First-principles data

## zinc-blende BP (F-43m), Be on B's site, charge -1
HSE06 hybrid DFT results
Be–P distance to the 4 nearest P neighbors: 2.03 Å
force constant k of the Be–P stretch (4 nearest P atoms): 10.0 eV/Å²

## reaction Ti(CH3CH(CH3)O)3(CH3C(CH3)O)* → Ti(CH3CH(CH3)O)3* + CH3C(CH3)O* on N/Ti-terminated TiN(100)
optB88-vdW//rev-vdW-DF2 results
remark: this method puts whole depositions too far uphill
ΔrE for separately adsorbed species: 1.28 eV

## amorphous In-Ga-O with In:Ga = 1:1, O atom (bonded to 3 In and 1 Ga; 2.74 Å from the defect) at an O vacancy holding one H (charge +1; as H on metal; the missing O was bonded to 3 In and 1 Ga; nearest metals Ga at 1.9 Å, In at 2.2 Å, In at 2.5 Å, In at 2.8 Å and In at 3.2 Å)
r2SCAN meta-GGA results
remark: not checked against measurements; a learned potential made the glass; without the cell's charged background, about 0.2 eV higher per unit of positive charge; with the core hole its sign may differ
ΔEB(O 1s, initial state) with respect to the pristine-film O average: 0.77 eV
ΔEB(O 1s, initial state) with respect to the same site in the defect-free cell: 0.29 eV

## amorphous InGaZnO4 (a-InGaZnO4), In atom (bonded to 6 O; 3.94 Å from the defect) at interstitial H (charge -1; as H on metal; nearest metals Ga at 1.6 Å, Zn at 1.8 Å, Zn at 2.9 Å, Ga at 3.1 Å and Zn at 3.5 Å)
HSE06 on r2SCAN geometries results
remark: such values missed their lab check, which had only other elements; a learned potential made the glass; usually not the lowest form at this charge; includes a lasting rearrangement of the glass
¹¹⁵In quadrupolar coupling constant C_Q: -220 MHz